First-principles data

compound, symmetry, case, method, density of states N(E) averaged over approximately E_F ± 0.2 eV [states/eV per atom]
rhombohedral Sc2Y3, R-3m, "(11-20) surface, 3.4 Å film", HSEsol, 1.714